r2SCAN meta-GGA run on the (302)[010] symmetric tilt grain boundary in rutile SnO2 (remark: a lower structure may exist) finished: distance of closest approach between O atoms = 2.47 angstrom, smallest O-Sn interatomic separation = 1.99 angstrom, distance of closest approach between Sn atoms = 3.11 angstrom
r2SCAN ΔSCF on r2SCAN+rVV10 geometries run on bare Si(100), with buckled dimers (p(2×2)), surface Si atom (bonded to 3 Si, and to Al of the adsorbate; 0.4 Å below the adsorbate-free surface's top heavy atom) beside intact adsorbed AlMeCl2, coverage 0.85 per nm² (remark: its lab check passed, but had no case like this; at best metastable, as a reacted form is lower) finished: Si 2p3/2 XPS binding energy referred to the vacuum level of the surface before adsorption and calibrated to a single measured peak = 104.11 eV, silicon 2p3/2 core-electron binding energy shift (ΔCEBE) from the same level in the substrate = -0.13 eV, Si 2p3/2 XPS shift due to initial-state effects, measured from the substrate's own peak = -0.21 eV, Si 2p3/2 XPS shift due to final-state effects, measured from the substrate's own peak = 0.08 eV